{"formula": "Mg diffusion along the coincidence interface of Mo(110) with Ti-terminated TiN(111)", "case": "matched at 14:13 surface cells, rotated by 0.8°, TiN strained by 0.2% and -2.7%", "xc": "r2SCAN", "remark": "this method missed its lab check; an idealized interface", "ΔE_sub of Mg relative to the most stable Mg state there [eV]": 0.00, "ΔE(Mg_Mo–V_Mo) vs. the lowest-energy Mg configuration there [eV]": 2.51, "energy of interstitial or interstitialcy Mg above the most favourable Mg configuration there [eV]": 4.77}
{"formula": "diffusion of Mg along the coincidence interface between Cu(111) and Ti-terminated TiN(111)", "case": "matched at 4:3 surface cells, rotated by 30°, TiN strained by -2.4% and -2.4%", "xc": "PBEsol", "remark": "the same calculation in r2SCAN missed its lab check; an idealized interface", "ΔE_sub of Mg relative to the most stable Mg state there [eV]": 0.00, "ΔE(Mg_Cu–V_Cu) vs. the lowest-energy Mg configuration there [eV]": 0.81}
{"formula": "magnesium diffusing through bulk iridium", "xc": "r2SCAN", "remark": "this method missed its lab check", "ΔE_sub of Mg relative to the most stable Mg state there [eV]": 0.00, "ΔE(Mg_Ir–V_Ir) vs. the lowest-energy Mg configuration there [eV]": 1.59}